Computed values

Calculations on Ti2SiN4 [Pmma] with r²SCAN+rVV10 yield a formation enthalpy of -1.55 eV atom⁻¹.
With r²SCAN+rVV10, we obtain for Y6S11 [P2/c] a formation enthalpy of -2.06 eV atom⁻¹.
Calculations on GeIr2O5 [P-1] with r2SCAN meta-GGA yield a formation enthalpy of -1.13 eV atom⁻¹.
With r²SCAN+U, we obtain for LiMg6CrV6O14 [R-3] a formation enthalpy of -2.54 eV atom⁻¹.